When the (11-20) surface of ScTe in P63/mmc (4.1 Å film) is calculated with DFT-HSE06, the calculated electronic band gap is 0.00 eV.
When GaAl2As2Sb(010) in Imm2 (thickness t = 18.5 Å) is calculated with DFT-r2SCAN, the E_vac − E_VBM is 4.93 eV.
When Zn(Al) (next to 1 Ni and 7 Ru) in Ru6NiAl7 in R-3 (sublattice concentration 1/14) is calculated with DFT-HSE06, the mean density of states in a window of roughly ±0.4 eV centred on E_F is 0.388 states/eV per atom.
When a neutral Ge vacancy in BeHgGeSe4 in I-4 (35-atom cell) is calculated with DFT-HSE06, the calculated width of the largest electronic gap close to E_F is 1.174 eV and the calculated energy of the lowest unoccupied state relative to the highest occupied state is 1.174 eV.
When the (110) surface of Mn2CoZn in F-43m (4.0 Å film) is calculated with DFT-HSE06 (remark: doubtful), the WF is 3.83 eV.
We ran DFT-r2SCAN on BaPt(11-20) in P6_3/mmc (thickness t = 7.5 Å) and found that its surface energy is 0.76 J/m^2.
When W7Mo5 in Cmmm is calculated with DFT-r2SCAN, the mean density of states in a window of roughly ±0.4 eV centred on E_F is 0.513 states/eV per atom.
We ran DFT-HSE06 on SrBiO2Cl in P21/m and found that its lattice parameter a is 6.863 Å, its lattice parameter b is 4.237 Å and its lattice parameter c is 7.890 Å.